First-principles data

With r2SCAN+U, we obtain for AgNiFe9F30 (P-1) a largest atom-resolved magnetic moment of 4.08 μB, a net magnetization of 0.06 T and a lowest energy among non-FM spin configurations, referenced to FM of -108 meV per magnetic atom.
Calculations on Fe4Co9Be3 (P4/mmm) with revTPSS yield a largest atom-resolved magnetic moment of 2.76 μB, a net magnetization of 1.66 T, a magnitude of the spin polarisation P at the Fermi energy of 12 % and a lowest energy among non-FM spin configurations, referenced to FM of 55 meV per magnetic atom.
Calculations on Fe2Al9 (P21/c) with r²SCAN (remark: the magnetic order is undecided) yield a largest atom-resolved magnetic moment of 0.44 μB, a net magnetization of 0.06 T, a magnitude of the spin polarisation P at the Fermi energy of 18 % and a lowest energy among non-FM spin configurations, referenced to FM of 4 meV per magnetic atom.
Calculations on MnSnS2 (C2/c) with r2SCAN+rVV10 yield a largest atom-resolved magnetic moment of 4.04 μB, a net magnetization of 0.00 T and a lowest energy among non-FM spin configurations, referenced to FM of -157 meV per magnetic atom.
Calculations on Sr3PtTe4 (R-3m) with r²SCAN yield a largest atom-resolved magnetic moment of 0.59 μB, a net magnetization of 0.00 T, a magnitude of the spin polarisation P at the Fermi energy of 0.00 % and a lowest energy among non-FM spin configurations, referenced to FM of -45 meV per magnetic atom.
Calculations on MgMnFeS3 (P1) with r2SCAN+rVV10 yield a largest atom-resolved magnetic moment of 4.35 μB, a net magnetization of 0.00 T, a magnitude of the spin polarisation P at the Fermi energy of 0.00 % and a lowest energy among non-FM spin configurations, referenced to FM of -207 meV per magnetic atom.
With r2SCAN+U, we obtain for Cr3Mo2O12 (Cm) a largest atom-resolved magnetic moment of 2.22 μB, a net magnetization of 0.38 T and a lowest energy among non-FM spin configurations, referenced to FM of 3 meV per magnetic atom.
With r2SCAN+rVV10, we obtain for Ir2AsO5 (Immm) (remark: the magnetic order is undecided) a largest atom-resolved magnetic moment of 0.16 μB, a net magnetization of 0.03 T and a magnitude of the spin polarisation P at the Fermi energy of 30 %.